Computed values

compound & space group & system & method & theoretical E$_{gap}$ [eV] \\
\hline
Hf$_{2}$Pd & - & (100)-oriented film, approximately 8 Å thick, with Ag on the outermost Pd sites & r²SCAN+D3(BJ) & 0.00 \\
Mg$_{2}$N$_{6}$Si$_{3}$Zn (010) & No. 8 & 13.8 Å thick & HSE06@PBE & 2.51 \\